DFT results

crystal; symmetry; system; theory; remark; result
gaseous HfHF2⁺; -; cation of: difluorohydridohafnium; ωB97M-V//ωB97X-D3(BJ); -; multiplicity of the most stable spin state 1
alpha-quartz SiO2; P3221; Mg on Si's site next to N on O's site, charge -1, spin 1, about C1 symmetry, nucleus: Si with 3 O at 1.60 Å and 1 N at 1.76 Å, 1.76 Å from the atom with the most spin; DFT-HSE06; -; "site spin magnetisation (Voronoi-cell integration) 0.022 electrons; spin-up minus spin-down s occupation in the atom's PAW sphere -0.007 electrons; p contribution to the site's PAW-sphere spin magnetisation -0.010 electrons; d-projected spin magnetization within the atom's PAW sphere 0.013 electrons"
the gas-phase reaction AlH2(OH) → AlH + H2O; -; -; CCSD(T)//PBE0-D3(BJ); not checked against measurements; reaction enthalpy at 298 K 249.9 kJ mol⁻¹
interstitial C at the Σ11 (113)[1-10] symmetric tilt grain boundary in fluorite CoSi2; -; solute coverage 1.07 atoms/nm²; RPBE; not checked against measurements; ΔE_seg, most stable site, referenced to the like site in bulk CoSi2 (negative for binding) -1.18 eV
amorphous Si3N4 surface with 4.3 F atoms and 4.3 NH groups per nm²; -; Mo(CO)6 adsorbed, 1.16 nm² periodic slab model; HSE06-D3(BJ)//r²SCAN+rVV10; "not checked against measurements; one patch of a glass that a learned potential made; the slab has a lower form"; adsorption energy for molecular (undissociated) adsorption, negative if favourable -0.70 eV
rutile TiO2 with 2 Ti replaced by Sc and 1 oxygen vacancy in a supercell of 8 formula units; -; lowest-energy configuration found, (001) film under 0% biaxial strain, space group Imm2, ideal rutile axes with a ≤ b, single domain, 0 K, constant strain; r²SCAN+rVV10 with PBEsol's Born charges and ε∞; "this method missed its lab check; undoped rutile TiO2 comes out much too soft"; "static relative permittivity ε_r (lowest principal value) 19.1; middle eigenvalue of ε_static 39.3; static relative permittivity ε_r (maximum principal value) 55.7"
gas-phase abstraction Ir(acac)(CO)2 + Cl → Ir(CH3C(O)CHC(CH2)O)(CO)2 + HCl; -; acac: acetylacetonate; PBE0-D3(BJ)//ωB97X-D3(BJ); the same calculation in ωB97M-V missed its lab check on transition metals' reaction enthalpies; enthalpy of reaction at 298 K -44.2 kJ mol⁻¹
gaseous ZrMe2; -; name: dimethylzirconium; binary-encounter-Bethe (BEB) theory on Hartree-Fock orbitals with an ωB97M-V threshold; "not checked against measurements; Hartree-Fock's electronic state may differ from DFT's; a ground state's spin is unsure"; "total electron impact ionisation cross-section at 8 eV 0.526 Å²; total electron impact ionisation cross-section at 10 eV 1.26 Å²; total electron impact ionisation cross-section at 12 eV 2.32 Å²; total electron impact ionisation cross-section at 15 eV 3.88 Å²; total electron impact ionisation cross-section at 20 eV 6.68 Å²; total electron impact ionisation cross-section at 30 eV 9.90 Å²"
the aqueous cleavage of the B-O bond of [B(OH)F2-OSiH3]⁻ (a cluster model of borosilicate glass) by acid hydrolysis with H3O⁺; -; 3 further explicit waters, etchant at 1 mol/L, dissociative path; LC-ωPBE-D3(BJ)/SMD//B3LYP-D4; this method missed its lab check; "free energy of the pre-reaction complex with respect to the isolated reactants at 25 °C 8.0 kJ mol⁻¹; Gibbs energy of the first transition state relative to the separated reactants (B-O breaks, 25 °C) 64.5 kJ/mol; G_rel of the intermediate (bond cleaved without replacement, T = 25 °C, isolated reactants as zero) 58.9 kJ mol⁻¹; relative Gibbs energy of the post-reaction complex (25 °C, separated reactants as zero) 18.0 kJ mol⁻¹"
amorphous phase of In-Ga-Zn-O with 2:1:1 cation stoichiometry; -; "Zn atom (bonded to 4 O; to 5 O without the defect; 2.11 Å from the defect) at interstitial H (charge -1; as a hydroxyl; nearest metals Zn at 2.1 Å, Zn at 2.3 Å, Ga at 2.3 Å, In at 2.7 Å and In at 3.0 Å)"; HSE06 on r²SCAN geometries; "such values missed their lab check; a learned potential made the glass; it may ionize in a larger cell; metals trap two of the electrons, and in HSE06 such forms are almost never as stable as charge +1"; C_Q (e²qQ/h) of ⁶⁷Zn 22.4 MHz
OH adsorbed on hydroxylated monoclinic HfO2(-111), with 2.3 terminal OH and 2.3 bridging OH per nm²; -; molecular adsorption, coverage 0.76 nm⁻²; r²SCAN+rVV10; -; "Q_Bader(adsorbate), net -0.71 e; adsorption-induced vacuum level shift -0.25 eV; adsorbate magnetic moment, Hirshfeld spin analysis, magnitude 0.00 Bohr magnetons"
elementary step CNC(CH2)NC* + * → CH2CNC* + CN* on Ru(0001); -; -; rev-vdW-DF2; -; "N-C bond length in the transition state (breaking bond) 2.01 Å; ν_imag of the transition state (magnitude, slab frozen) 378 1/cm; Q_ads^TS (Bader, net) -1.42 e; zero-point energy contribution to the forward activation barrier -0.09 eV"